Computed values

compound & system & theory & remark & thermodynamic charge transition level ε(+1/-1) referenced to the Si$_{0.5}$Ge$_{0.5}$ valence band maximum [eV] \\
\hline
an O vacancy with added H near the interface of SiO2 on relaxed Si0.5Ge0.5(001) & 0.0 Å into the amorphous SiO2 from interface 1 & HISS & one site in one model; the same calculation in HSE06 missed its lab check & 0.60 \\